Within r²SCAN, cubic ordered Nb₃Sn₀.₂₅Ge₀.₇₅ in No. 202 is found to have a computed energy gap of 0.0 eV.
Zr2NbVZn in I4mm was studied in PBEsol, where its computed energy gap equals 0.0 eV.